Formula; Symmetry; Method; Remark; Directional harmonic mean hole mass ⟨1/m_h*⟩⁻¹ [m₀]
LiCo2GaSe4; I-42m; PBEsol+U; doubtful; 1.430